Computed values

Formula, Space group, System, experimental value, Method, Remark, Calculated band gap [eV]
BiAlF6, R-3, -, -, DD-RSH-CAM, -, 9.96
CaGaH5, "P21, no. 4", under biaxial strain of +3% in the (001) plane, -, HSE06, -, 3.37
tetragonal PtS, -, under biaxial strain of -2.4% in the (110) plane, "PtS (tetragonal, B17, P42/mmc): band gap = 0.64 eV (polycrystal, thermal gap, p-type)", GFN1-xTB (tight binding), doubtful: it relaxed to a cell whose proportions differ from the given one's by over 8%, 0.00
TiPt6Pd, "P4/mmm, no. 123", under an applied pressure of 10 GPa, -, HSE06, -, 0.00
CaSr4Se3S2, "Cm, no. 8", -, -, sX-LDA, -, 2.76
SrPb4S5, Immm, -, -, evGW0@PBEsol, -, 1.37
BaSr3Cu2O4Se2, "I4mm, no. 107", -, -, PBEsol, -, 0.00
Au2CrO2, "P-3m1, no. 164", "+1% biaxial strain parallel to (0001), zero out-of-plane strain", -, AM05, -, 0.00
BaMgPF, "P4/nmm, no. 129", same cell size and shape as BaMgAsF, -, DSH, -, 3.01
MgHfCuIn, Imm2, -, -, AM05, -, 0.00
Ti2VBi, P4/mmm, -, -, HSEsol+SOC, -, 0.00
MgCuGa, "I4mm, no. 107", -, -, HSEsol, -, 0.00
CsInO2, "R-3m, no. 166", -, -, r²SCAN+D4, -, 2.78
ZrPd2O6, "P-31m, no. 162", "uniaxial strain ∥ [1-100]: +1%, transverse dimensions constant", -, HLE17, -, 1.20
PbSi2, "P2/m, no. 10", same cell size and shape as SnSi2, -, HSEsol, -, 0.00
Mn2N, P63/mmc, at 2 GPa, -, PBEsol+DMFT, -, 0.00